Sn2GeSi (space group I-42d) / PET-OMat-S (machine-learned potential) / volume 29.0 Å³ per atom
AgCo3Ir2 (space group Pmm2) / PBEsol / volume 12.8 Å³ per atom